ZB InP, gold replacing indium (AuIn), neutral defect with 2 unpaired electrons, concentration 1 × 10²⁰ cm⁻³ / HSE06 (partly with r2SCAN force constants) + T-matrix and Boltzmann transport (remark: the same calculation in r2SCAN missed its lab check; leaves out scattering by the defect's spin or reorientation; from a small supercell, whose images affect the defect strongly) / reduction of the lattice thermal conductivity at 300 K: 83 % / added thermal resistivity at 300 K: 70 m K/kW